4H-SiC–Ta0.9La0.1O2.4 interface by dielectric-dependent PBE0 (remark: a learned potential made the glass) → calculated electronic band gap of the insulating layer 5.57 eV
amorphous Si0.9B0.1O1.95 on GaN by dielectric-dependent PBE0 (remark: a learned potential made the glass) → calculated electronic band gap of the insulating layer 10.0 eV
4H-SiC–Tb2O3 interface by dielectric-dependent PBE0 (remark: a learned potential made the glass; 4f levels left out) → calculated electronic band gap of the insulating layer 5.16 eV
amorphous Si0.7Ta0.3O1.84N0.2 on GaN by dielectric-dependent PBE0 (remark: a learned potential made the glass) → calculated electronic band gap of the insulating layer 6.57 eV